Computed values

When an isolated slab with 5 metal-atom layers built from bulk ferroelectric Pca21 Hf0.5Zr0.5O2 in the (111) orientation (polar axis c, Hf and Zr in alternate planes, with 1 × (O replaced by N on the positive face and H⁺ added on the negative face) per 45 Å² cell) is calculated with r²SCAN+rVV10 (remark: not checked against measurements; sensitive to the arrangement of H), the vacuum-level shift on going from the negatively to the positively polarised face is 0.50 eV and the ionisation potential shift relative to the clean slab (measured from the bulk valence band maximum, averaged over the two faces) is -0.66 eV.
We ran r²SCAN on r²SCAN+rVV10 geometries on a (0001) slab in vacuum with 6 cation layers cleaved from bulk wurtzite ZnO (space group P6_3mc) (2×2 supercell, 3 OH⁻ adsorbed on the positive surface and as many H⁺ on the negative surface per 36 Å² cell) (remark: not checked against measurements; unsure, as the film's gap is nearly or fully closed in r2SCAN+rVV10; sensitive to the arrangement of H) and found that its vacuum-level shift on going from the negatively to the positively polarised face is 2.24 eV.